Calculated properties

CaGaAl2As in P3m1, -3% uniaxial strain along [0001] | PW91 | DOS near E<sub>F</sub> (about ±0.2 eV) 0.222 states/eV per atom | E<sub>strained</sub> − E<sub>unstrained</sub> 4.832 meV per atom | uniaxial stress σ (positive in tension) -2.200 GPa